[r2SCAN, for its lowest face] V5Ge3 (I4/mcm): surface energy = 1.79 J/m², work function = 4.25 eV
[r2SCAN, for its lowest face] Na2BaCrO5 (I4/mcm): surface energy = 0.39 J/m²
[r2SCAN+rVV10, for its lowest face] Ba11Ga9C60 (Amm2): surface energy = 0.24 J/m², work function = 1.95 eV
[r2SCAN+rVV10, for its lowest face] Hg4Cd30Te (P3): surface energy = 0.26 J/m², work function = 4.17 eV
[PBEsol, for its lowest face] Ta4W18SbP (P4mm): surface energy = 0.40 J/m², work function = 4.65 eV
[r2SCAN+rVV10, for its lowest face] RbVN2 (C2/c): surface energy = 0.28 J/m², ionisation energy of the face = 2.98 eV
[r2SCAN, for its lowest face] YPd6Sn (Fm-3m): surface energy = 1.32 J/m², work function = 4.34 eV
[r2SCAN+rVV10, for its lowest face] KSrMg2Sn2 (P4/nmm): surface energy = 0.20 J/m², work function = 2.24 eV
[r2SCAN+rVV10, for its lowest face] Na2SiB3 (R-3m): surface energy = 0.38 J/m², ionisation energy of the face = 2.74 eV
[r2SCAN, for its lowest face] Hf3Si4AsTe (Cmcm): surface energy = 0.33 J/m², work function = 4.87 eV
[r2SCAN, for its lowest face] Hf8O13Se3 (P1): surface energy = 0.26 J/m²
[r2SCAN, for its lowest face] Na2Ba4C12H7 (P-3m1): surface energy = 0.26 J/m², work function = 1.49 eV
[r2SCAN, for its lowest face] Sc3Zr6Ga2Ge6Te (Pmmn): surface energy = 0.10 J/m², work function = 3.77 eV
[r2SCAN, for its lowest face] CsTlSr2TiNb2O10 (Cc): surface energy = 0.05 J/m², ionisation energy of the face = 3.92 eV
[r2SCAN, for its lowest face] Rb3W2O8 (C2/m): surface energy = 0.21 J/m², ionisation energy of the face = 6.36 eV
[r2SCAN, for its lowest face] BaGeC (Cmcm): surface energy = 0.26 J/m², work function = 2.52 eV